Calculated properties

Within transition-state theory on r2SCAN+rVV10, the reaction W(CO)6 → W(CO)5* + CO (neutral ligand's displacement) on hydroxylated alpha-Al$_{2}$O$_{3}$ (0001) surface with 15.3 bridging OH groups per square nanometre (1.37 nm² surface cell) (remark: not checked against measurements; a lower path may exist) is found to have a log10 of the rate of crossing the barrier in s⁻¹ (from the gas at 1 Torr, per free site, 100 °C) of -15.5, a log10 of the rate of crossing the barrier in s⁻¹ (from the gas at 1 Torr, per free site, 200 °C) of -12.0, a log10 of the rate of crossing the barrier in s⁻¹ (from the gas at 1 Torr, per free site, 300 °C) of -9.7, a log10 of the rate of crossing the barrier in s⁻¹ (from the gas at 1 Torr, per free site, 400 °C) of -8.0, a log10 of the rate constant of crossing the barrier in s⁻¹ (from the adsorbed state, 100 °C) of -8.7 and a log10 of the rate constant of crossing the barrier in s⁻¹ (from the adsorbed state, 200 °C) of -4.1.
near-interface C dangling bond (C_3 back-bonds) at SiO$_{2}$/diamond(111) (0.9 Å into the diamond from interface 2) was studied in HISS (remark: one site in one model; the same calculation in HSE06 failed its lab check on Si and SiC), where its transition level above valence band of diamond (+1/0) equals 0.09 eV and its transition level above valence band of diamond (0/-1) equals 3.73 eV.
Within TASK on r2SCAN geometries, GaP (F-43m) with Si on 6.25% of the P sites (1.5×10²¹ cm⁻³) (periodic array of neutral dopants, at the undoped r2SCAN lattice, no spin-orbit coupling) (remark: not checked against measurements) is found to have a number of free holes per dopant of 1.
Randomly placed interstitial N atoms in CoSi (P213) (12.0 per 100 lattice sites, begun with parallel moments) was studied in DFT (PBEsol) (remark: not fully relaxed), where its shortest distance from N to the nearest N equals 2.48 Å, its shortest distance from N to the nearest Co equals 1.79 Å, its shortest distance from N to the nearest Si equals 1.70 Å, its shortest distance from Co to the nearest Co equals 2.41 Å, its shortest distance from Co to the nearest Si equals 2.11 Å and its shortest distance from Si to the nearest Si equals 2.45 Å.
rhombohedral GeTe (R3m) (polar rhombohedral structure, shear on the (10$\bar{1}$1) plane along [$\bar{1}$2$\bar{1}$0], other stress components relaxed) was studied in DFT (PBEsol), where its true shear stress (at 1.4% shear strain) equals 0.67 GPa, its true shear stress (at 2.4% shear strain) equals 1.16 GPa, its true shear stress (at 3% shear strain) equals 1.41 GPa and its true shear stress (at 3.5% shear strain) equals 1.59 GPa.
Hafnium at the zirconium position adjacent to nitrogen at the oxygen position in monoclinic ZrO$_{2}$ (P2$_{1}$/c) (charge +2, spin 1/2, on the O site with 3 Zr at a mean 2.09 Å, about C1 symmetry, nucleus: Hf with 6 O at 2.06 to 2.25 Å and 1 N at 2.24 Å, part of the defect, 2.24 Å from the atom with the most spin) was studied in DD-PBE0 on HSE06 geometries, where its net spin on the atom (in its Voronoi cell) equals -0.004 electrons.
Within r2SCAN+rVV10, the reaction Si-H + CH3OH → Si-OCH3 + H2 of one molecule with one Si-H bond in amorphous hydrogenated silicon carbide (a-SiC:H) containing 42 at.% hydrogen (Si$_{40}$C$_{44}$H$_{60}$ model) (one typical 1.48 Å Si–H bond, bonded neighbours: 1 H and 3 C for the target Si, 1 Si for the outgoing H) (remark: not checked against measurements; the glass is a bond-switching model) is found to have an energy of the molecule beside the bond before it reacts (relative to the free gas and the empty glass) of -0.05 eV.
A Xe atom (no bond to the surface) of reacted XeF2 (split into Xe (with no bond to the surface) and 2 × F (on Si)) on clean Si$_{0.5}$Ge$_{0.5}$(100)-p(2×2) with buckled dimers (at a coverage of 0.82/nm²) was studied in r2SCAN+rVV10 (remark: one random arrangement of the alloy; other products may be lower), where its height above the adsorbate-free surface's top heavy atom equals 1.7 Å.
Within DD-PBE0 on HSE06 geometries, boron at the aluminum position adjacent to calcium at the aluminum position in 2H-AlN (charge +1, spin 1, about C1 symmetry, nucleus: N with 3 Al at 1.90 to 1.92 Å and 1 Ca at 2.25 Å, 3.15 Å from the atom with the most spin) is found to have an isotropic ¹⁴N hyperfine coupling a of 10.7 MHz, an axial ¹⁴N hyperfine coupling b (A∥ = a + 2b) of 17.6 MHz, a quadrupole coupling eQVzz/h of ¹⁴N of 5.16 MHz and a net spin on the atom (in its Voronoi cell) of 0.741 electrons.
A surface Ti atom (bonded to 6 Si, and to C of the adsorbate; 0.1 Å below the adsorbate-free surface's top heavy atom; one of 2 alike) beside reacted CF (split into C (on Si and Ti) and F (on Ti)) on bare (001) surface of C54-TiSi$_{2}$ (at a coverage of 0.64/nm²) was studied in r2SCAN on r2SCAN+rVV10 geometries (remark: the thin slab distorts; the surface is metastable, as it has a lower form; other products may be lower), where its Bader charge of Ti (ground state) equals 1.30 e and its Bader charge of Ti (with the core hole, counting its charge) equals 0.91 e.
Within DFT (PBEsol), substitutional Y on the Nb site at the 1/2⟨111⟩ edge dislocation in cubic Nb (Im$\bar{3}$m) (slip vector 1/2⟨111⟩ on (110), line sense along ⟨112⟩, one defect per 8.0 Å of dislocation length) is found to have a distance from Y to its nearest atom (in the bulk) of 2.94 Å and a Löwdin charge of Y (in the bulk) of -0.28 e.
A Si atom (bonded to 2 O at 1.62 to 1.66 Å and 2 Si at 2.37 to 2.42 Å; 3.8 Å from the defect's centre; 2.1 Å into the Si from the interface) at a Si vacancy (charge -1; spin moment 1 μB; 2.1 Å into the Si from the interface) in a stack of SiO$_{2}$ on Si(001) with in-plane ε$_{xx}$ = ε$_{yy}$ = +1.5% (tensile) was studied in PBEsol ΔSCF on HSE06 geometries (remark: atoms' shifts narrowly missed their lab check; one small model of the interface; atoms move off their sites; the frozen core made Si's shifts 12% too large in test molecules), where its initial-state part of the Si 2p shift (relative to the same atom without the defect) equals 0.18 eV and its final-state (screening) part of the Si 2p shift (relative to the same atom without the defect) equals 0.29 eV.
Within transition-state theory on HSE06-D3(BJ)//r2SCAN+rVV10 with a ωB97M-V cluster correction, the reaction O-SiH2(SiH3)* + H2O → O-SiH2(OH)* + SiH4 (co-reactant's ligand exchange; following O-H* + Si3H8 → O-SiH2(SiH3)* + SiH4; the grafted Si is bonded to one O of the surface) on hydroxylated α-cristobalite SiO$_{2}$(101) (single silanols, 4.9 OH/nm²) (1.63 nm² supercell) (remark: r2SCAN+rVV10 missed its lab check on barriers) is found to have a log10 of the rate constant of crossing the barrier in s⁻¹ (from the adsorbed state, 300 °C) of -1.9 and a log10 of the rate constant of crossing the barrier in s⁻¹ (from the adsorbed state, 400 °C) of 0.1.
An O atom (neighbours Ga at 1.84 Å (which has 5 O), Ga at 1.84 Å (4 O)) in amorphous In-Ga-Zn oxide (In:Ga:Zn = 2:3:1) (defect-free, quenched sample 7, 1 eV broadening, energy scale calibrated to ZnO's measured peak) was studied in LAK with a full core hole on r2SCAN geometries (remark: such values missed their lab check; a learned potential made the glass), where its onset of the O K-edge absorption (where the cross-section reaches 0.25 Mb) equals 531.62 eV, its centroid of the O K-edge absorption (over 528 to 548 eV) equals 538.52 eV, its peak energy of the O K-edge absorption (1st of 4 peaks) equals 533.7 eV, its peak energy of the O K-edge absorption (2nd of 4 peaks) equals 538.0 eV, its peak energy of the O K-edge absorption (3rd of 4 peaks) equals 540.2 eV and its peak energy of the O K-edge absorption (4th of 4 peaks) equals 545.7 eV.
amorphous Ru$_{72}$B$_{28}$ with one added Pd atom (relaxed from the largest voids, site-averaged) was studied in DFT (r2SCAN) (remark: a learned potential made the glass), where its Bader charge of Pd (at the easiest hop's saddle) equals -0.22 e, its Bader volume of Pd (at the easiest hop's saddle) equals 14.2 Å³, its magnetic moment of Pd (at the easiest hop's saddle) equals 0 μB and its distance from Pd to its nearest atom (at the easiest hop's saddle) equals 2.15 Å.
the Ge monomer on monolayer MoSe$_{2}$ was studied in transition-state theory on rev-vdW-DF2 with r2SCAN+rVV10's prefactor (remark: the same calculation in r2SCAN+rVV10 missed its lab check on barriers; the program warned about an electronic state; assumes that the spin changes freely along the path; functionals disagree on its spin; only a scale, as the barrier is under 3 kT), where its rate per path of hopping in the easiest direction (400 °C) equals 3e+10 s⁻¹.
A hafnium interstitial in cubic BN (at the energy minimum of the migration path) was studied in DFT (r2SCAN) (remark: not checked against measurements), where its lowest principal value of the elastic dipole (positive if it expands the crystal) (charge +2, Fermi level at the valence band top) equals 49.7 eV, its middle principal value of the elastic dipole (positive if it expands the crystal) (charge +2, Fermi level at the valence band top) equals 60.0 eV and its highest principal value of the elastic dipole (positive if it expands the crystal) (charge +2, Fermi level at the valence band top) equals 89.1 eV.
Within LAK on r2SCAN geometries, O-substituted InN (P63mc, N-site dopant fraction 1.39%, dopant density 4.5×10²⁰ cm⁻³) (neutral dopants arranged periodically, fixed undoped r2SCAN cell, without spin-orbit interaction) (remark: not checked against measurements) is found to have a Fermi level above the conduction band edge of 1.175 eV.
Within a mean-field microkinetic model on r2SCAN+rVV10//rev-vdW-DF2 (worse than guessing on published processes), tungsten thermal ALD on W(110) with W((CH$_{3}$)$_{3}$CN)2(N(CH$_{3}$)$_{2}$)2 in the first half-cycle and Si$_{2}$H$_{6}$ in the second (doses: 10 Pa for 2 s then 100 Pa for 10 s, with 5 s purges) (remark: this model missed its lab check; the model has no sink for the precursor's carbon, so any that stays limits growth; no growth of W, with solid SiC favoured; that may be false, as this functional puts deposition too far uphill) is found to have a net W growth per cycle (100 °C) of 0.00 atoms/nm² and a net W growth per cycle (200 °C) of 0.00 atoms/nm².
The recoil ejection of HfF from the surface of initially clean m-HfO$_{2}$($\bar{1}$11) carrying 3.1 added HF per nm² (single-trajectory MD, 25.49 eV recoil of the whole HfF group along the outward surface normal, 5 Hf-O bonds to the surface, Hf 2.23 Å below the highest atom, 1.31 nm² cell, 0 K, departing fragment including ligands taken along by the kicked atoms and excluding any that broke off) was studied in r2SCAN molecular dynamics, where its kinetic energy of the departing fragment along the normal (at 97.3 fs) equals 5.81 eV, its kinetic energy of the departing fragment along the normal (at 119.8 fs) equals 4.72 eV, its kinetic energy of the departing fragment along the normal (at 143.8 fs) equals 3.81 eV, its kinetic energy of the departing fragment along the normal (at 172.3 fs) equals 2.87 eV, its kinetic energy of the departing fragment along the normal (at 202.3 fs) equals 2.64 eV and its kinetic energy of the departing fragment along the normal (at 239.8 fs) equals 1.55 eV.
Within HSE06 on r2SCAN geometries, an O atom (neighbours Zn at 1.91 Å (which has 3 O), Zn at 1.98 Å (4 O), Zn at 2.05 Å (4 O), In at 2.27 Å (5 O); 1.65 Å from the defect) at an O vacancy (charge +2; the missing O was bonded to 4 Zn; nearest metals Zn at 1.9 Å, Zn at 2.2 Å, Zn at 2.5 Å, Zn at 2.5 Å and Zn at 3.3 Å) in amorphous indium-zinc oxide (1:5 In:Zn) (remark: such values missed their lab check; a learned potential made the glass; the sign means little, as η is near 1) is found to have a quadrupole coupling C_Q of ¹⁷O of -1.84 MHz and a field-gradient asymmetry η of 0.97.
An O atom (bonded to 2 In and 2 Ga; 2.49 Å from the defect) at an O vacancy holding one H (charge +1; as H on metal; the missing O was bonded to 1 In, 1 Ga and 1 Zn; nearest metals Ga at 1.8 Å, In at 2.1 Å, Zn at 2.3 Å, Ga at 3.1 Å and In at 3.7 Å) in a-InGaZnO (In:Ga:Zn = 3:2:1) was studied in LAK on r2SCAN geometries (remark: such values missed their lab check; a learned potential made the glass; the sign means little, as η is near 1), where its quadrupole coupling C_Q of ¹⁷O equals 2.64 MHz.
Within optB86b-vdW on r2SCAN geometries, dissolved Li in NbN (P-6m2) (rich limits set by the pure elements or spontaneous vacancies, ignoring other compounds) (remark: not checked against measurements) is found to have an equilibrium activation energy of diffusion as an interstitial, from its most stable site (Nb-rich) of 5.23 eV and an equilibrium activation energy of diffusion as an interstitial, from its most stable site (N-rich) of 7.90 eV.
Within ωB97M-V/SMD//B3LYP-D4, the aqueous cleavage of the Si-N bond of Si(OH)2F-NHSiH3 (a cluster model of silicon nitride) by H2F3⁻ (3 further explicit waters, etchant at 1 mol/L, associative path) (remark: this method missed its lab check) is found to have a Gibbs energy of the reactant complex relative to the separated reactants (25 °C) of 3.2 kJ/mol, a Gibbs energy of the first transition state relative to the separated reactants (Si-F forms and H transfer, 25 °C) of 41.4 kJ/mol, a Gibbs energy of the intermediate relative to the separated reactants (adduct, 25 °C) of -14.3 kJ/mol, a Gibbs energy of the second transition state relative to the separated reactants (Si-N breaks, 25 °C) of -10.1 kJ/mol and a Gibbs energy of the product complex relative to the separated reactants (25 °C) of -41.5 kJ/mol.